First-principles data

dissociation of Rh(acac)2* into Rh(CH₃C(O)CHC(CH₂)O)(acac)* and H* on the Rh(100) surface, acac: acetylacetonate | rev-vdW-DF2 (remark: this method puts whole depositions too far uphill) | energy change of the surface reaction, each species adsorbed on its own -0.38 eV
surface Al(CH₃)₂Cl splitting into Al(CH₃)Cl and CH₃, all adsorbed, on Al/Ni-terminated NiAl(110) precovered with 8.5 CO per nm², slab area 0.94 × 10⁻¹⁴ cm² per cell | harmonic transition-state theory on r2SCAN+rVV10//rev-vdW-DF2 (remark: the same calculation in rev-vdW-DF2 missed its lab check on clean surfaces' barriers; the barrier may be too high, as the path starts above the reactants' lowest state; may be too fast, as any rise to the separated fragments isn't counted) | base-10 logarithm of the forward reaction rate constant in s⁻¹ at 200 °C 3.9 | base-10 logarithm of the forward reaction rate constant in s⁻¹ at 300 °C 5.4 | base-10 logarithm of the forward reaction rate constant in s⁻¹ at 400 °C 6.4
a single Pt adatom on bare ZrN(100) | RPBE (remark: the same calculation in r2SCAN+rVV10 missed its lab check on metal adatoms; the program warned about an electronic state) | adatom binding energy relative to the free atom (negative = bound) -4.370 eV
amorphous In-Ga-Zn-O (In:Ga:Zn = 1:3:6), Ga atom (with a share of the trapped electrons; neighbours O at 1.89, 1.90 and 2.04 Å; nearest metal Zn at 2.61 Å; 1.52 Å from the defect) at an O vacancy (charge 0; the missing O was bonded to 2 Ga and 2 Zn; nearest metals Ga at 1.5 Å, Zn at 1.6 Å, Zn at 2.3 Å, Ga at 2.7 Å and Ga at 3.5 Å) | r2SCAN ΔSCF (remark: not checked against measurements; a learned potential made the glass) | core-electron binding energy shift ΔCEBE of Ga 2p from the Ga mean in the defect-free film -0.14 eV
gas-phase dissociation MnCp(CO)2(PF3)⁻ → MnCp(CO)2⁻ + PF3 | ωB97M-V//ωB97X-D3(BJ) (remark: not checked against measurements; the double hybrid and the other functionals disagree) | dissociation energy (T = 0 K) 0.95 eV
tetragonal (P42/nmc) HfO₂ co-doped with 6.25 at.% Sc and 3.12 at.% Mo (cation basis), zero pressure, one Hf₂₉Sc₂MoO₆₄ SQS | DFT-LDA (remark: the same calculation in r2SCAN+rVV10 missed its lab check) | average clamped static dielectric constant 47.3 | lowest principal static dielectric constant at constant strain 19.9 | intermediate principal low-frequency dielectric constant at constant strain, ionic plus electronic 59.0 | largest principal static εr at constant strain 63.1
CHC(O)CCO on the (100) surface of iridium | rev-vdW-DF2 (remark: this method missed its lab check) | reaction energy to form it from the gases CH₄, H₂O and H₂ 4.84 eV
perovskite-phase SrZrO₃ with 1 indium substituted for zirconium and 1 hydrogen interstitial for every 8 formula units, relaxed to zero stress, lowest-energy configuration sampled, SG P1 | r2SCAN+rVV10 (remark: not checked against measurements) | fraction of O character at the top of the valence band 0.88 | fraction of In character at the top of the valence band 0.09 | fraction of Zr character at the bottom of the conduction band 0.87 | fraction of Sr character at the bottom of the conduction band 0.07 | fraction of O character at the bottom of the conduction band 0.06
non-crystalline Ga-Zn oxide of metal composition Ga:Zn = 5:1, Ga atom (with a share of the trapped electrons; neighbours O at 1.86, 1.90 and 1.94 Å; nearest metal Ga at 2.48 Å; 3.92 Å from the defect) at interstitial H (charge -1; as a hydroxyl; nearest metals Ga at 2.4 Å, Ga at 2.5 Å, Ga at 2.5 Å, Ga at 2.7 Å and Ga at 2.9 Å) | r2SCAN meta-GGA (remark: a learned potential made the glass; metals trap two of the electrons; includes a lasting rearrangement of the glass) | defect-induced increase in the s-electron population of the atom's sphere 0.09
hexagonal GaN, substitutional Si on the Ga site paired with the F interstitial, charge 0, Cs symmetry, local vibrational mode: the 8th highest of 10 found about its light atoms, in a phonon gap | r2SCAN meta-GGA (remark: its lab check passed, but had no case like this; further local modes may be missing) | ω_harm 405 cm^-1 | ω_harm (defect ²⁸Si → ³⁰Si) 401 cm^-1
diamond cubic Si (space group Fd3̄m), C at a substitutional site paired with the Cl interstitial, spin magnetic moments of 1 and 0 μB in charge states 0 and -1, respectively, metastable in charge state -1 | HISS (remark: one charge would lose its carrier to a band; this method missed its lab check) | (−/0) defect level above the top of the valence band 1.52 eV | (−/0) defect level below the bottom of the conduction band -0.10 eV
formation of [Hf(C₄H₃O₅)(OH)(H₂O)₃] from [Hf(OH)₄(H₂O)₂] and C₄H₆O₅ in aqueous solution with release of 2 H₂O, ligand, in any protonation state: L-malate | LC-ωPBE-D3(BJ)/SMD//B3LYP-D4 with no outer waters (remark: not checked against measurements, and ωB97M-V/SMD's mean absolute error on binding constants is 9.3 log units) | log10(Keq) at T = 25 °C 10.0
amorphous In-Ga-Zn-O (In:Ga:Zn = 1:3:2), O atom (bonded to 2 In and 1 Ga; 3.19 Å from the defect) at an O vacancy with one H 2.1 Å away (charge -1; as H on metal; the missing O was bonded to 1 In, 1 Ga and 1 Zn; the metals nearest to the vacant site are Zn at 1.5 Å, Ga at 1.6 Å, In at 2.4 Å, Ga at 3.1 Å and Zn at 3.3 Å) | r2SCAN meta-GGA (remark: not checked against measurements; a learned potential made the glass; the structure isn't a minimum in HSE06; metals trap two of the electrons, and in HSE06 such forms are almost never as stable as charge +1; without the cell's charged background, about 0.2 eV higher per unit of positive charge; with the core hole its sign may differ) | ΔEB(O 1s, initial state) with respect to the pristine-film O average -0.61 eV | initial-state contribution to the O 1s binding energy shift, referenced to the same atom with no defect present -0.13 eV
regular near-interface Si–Si bond in SiO₂/Si₀.₅Ge₀.₅(001) (Si₀.₅Ge₀.₅ pseudomorphic to Si), 1.6 Å into the Si0.5Ge0.5 from interface 1, total charge 0, reaction: Si-Si + NH3 → Si-NH2 + H-Si | HSE06 + transition-state theory with a kT/h prefactor (remark: one path at one site in one model; the bonds that change differ from those named; an end point may not be fully relaxed; the start differs between HSE06 and r2SCAN; not checked against measurements) | log10 of the forward rate constant (s⁻¹) from the ZPE-corrected barrier at 125 °C -18.7 | log10 of the forward rate constant (s⁻¹) from the ZPE-corrected barrier at 400 °C -5.5
S on the Si site at the tetragonal MoSi₂(110)/O-terminated α-quartz SiO₂(0001) coincidence interface, substitutional solute on the Si sublattice at 0.9 Å from the interfacial plane, 1.59 nm² per solute, 9:7 supercell matching, rotation 19°, in-plane strain in SiO₂ of 4.4% and 4% | r2SCAN meta-GGA (remark: not checked against measurements; an idealized interface, with no sites tried inside the SiO2; the partner has distorted; the solute relaxes over 1 Å off that site) | ΔE_seg from a substitutional site in bulk MoSi₂ (negative = attractive) -1.53 eV
near-surface diffusion of O deeper into Si/Ti-terminated Ti₅Si₃(0001), most weakly bound atom of a 10.4 atoms/nm² O adlayer (5 per cell), the rest remaining adsorbed, from its most stable subsurface site within 2.15 Å of the surface to its most stable site at a depth of 2.15–4.3 Å | r2SCAN+rVV10 on rescaled rev-vdW-DF2 geometries (remark: not checked against measurements; the slab may have a lower magnetic state) | overall activation energy (no ZPE) 2.46 eV
2% biaxially compression-strained free-standing 2H-WSe₂ monolayer carrying a single Ti adatom | HSE06 hybrid DFT (remark: the same atoms are lower as another defect; such sites, shapes and spins missed their lab check) | net magnetic moment from spin at q = +2 2 μB | shortest Ti–Se interatomic distance at charge +2 2.53 Å | Δz of Ti above the outermost atomic plane (q = +2) 1.61 Å | Ti Bader charge, charge state +2 1.35 e | net magnetic moment from spin at q = +1 3 μB | shortest Ti–Se interatomic distance at charge +1 2.62 Å
h-BN, N antisite on the B site paired with a vacant B site, at the measured lattice, charge -2, spin 1/2, about C1 symmetry, nucleus: N with 1 N at 1.42 Å and 2 B at 1.46 to 1.52 Å, 1.42 Å from the atom with the most spin | PBEsol on HSE06 geometries | isotropic part of the nitrogen-14 hyperfine tensor -3.26 MHz | ¹⁴N dipolar HFCC A_dip (A∥ = A_iso + 2A_dip) 1.73 MHz | ¹⁴N nuclear quadrupole coupling constant 4.95 MHz | N↑ − N↓ in the atom's Voronoi cell 0.032 electrons
I-covered Al(100) at a coverage of 9.4 I atoms/nm², starting from the clean surface, reaction 1/2 I2(g) → I(surface), periodic surface cell, 1.27 nm² in area | RPBE//r2SCAN+rVV10 (remark: r2SCAN+rVV10 missed its lab check; a rebuilt layer, which a real surface needn't reach) | coverage-averaged reaction energy, 0 → this coverage -0.95 eV | mean ΔE_rxn from 6.3 nm⁻² up to this coverage -0.69 eV
a-TiSi₂O₆, reaction Si-O + H2O → Si-OH + H-O of one molecule with one Si-O bond, one 1.66 Å bond selected for a low-lying TS, attacked Si [4 O], leaving O [1 Si, 1 Ti], angle 142° to the bond, product | r2SCAN+rVV10 (remark: a learned potential made the glass; other bonds change too) | net Bader charge of the silicon atom under attack 3.25 e | Bader charge of the leaving oxygen -1.20 e | Bader charge of the oxygen from the molecule -1.46 e | net Bader charge on the transferring H 0.68 e
Zn4SeS3 (space group P-43m), interstitial Fe, an ordered alloy | HSE06 hybrid DFT (remark: a lower state may be missing; less sure for a partly filled d or f shell; the host's gap may be too narrow; this method missed its lab check) | (+/2+) defect level above the top of the valence band 1.33 eV | (+/2+) defect level below the bottom of the conduction band 1.70 eV | (0/+) defect level above the top of the valence band 2.94 eV | (0/+) defect level below the bottom of the conduction band 0.09 eV
CoSi (space group P213), B20 structure, in shear on (001) along [110], other stresses relaxed | r2SCAN meta-GGA | volume strain εV under 21% applied shear strain 2.3 % | volume strain εV under 24.5% applied shear strain 3.0 %
diamond-cubic Ge (space group Fd-3m), As on Ge's site next to a vacancy of Ge, at the measured lattice, charge 0, spin 1/2, about Cs symmetry, nucleus: Ge with 4 Ge at 2.44 to 2.49 Å, 5.85 Å from the atom with the most spin, mean of 2 alike | PBEsol on HSE06 geometries (remark: probably depends on the cell's size; sensitive to the k-mesh) | N↑ − N↓ in the atom's Voronoi cell 0.031 electrons
IrSi (space group Pnma), Br interstitial, alternative low-energy site, Br kicks out a host Si atom and occupies its site, coordinated by 6 Ir and 2 Si, 0.14 Å from the nearest ideal Si position, with host Si displaced off-lattice | r2SCAN meta-GGA (remark: not checked against measurements; the lowest interstitial has a host atom off its site, which may take a high barrier to reach; the small cell strains the interstitial, raising its energy) | relative energy E_rel with respect to the site most favoured by r2SCAN (Br with 6 Ir and 3 Si neighbours, host Si pushed off its lattice site, no zero-point correction) 0.03 eV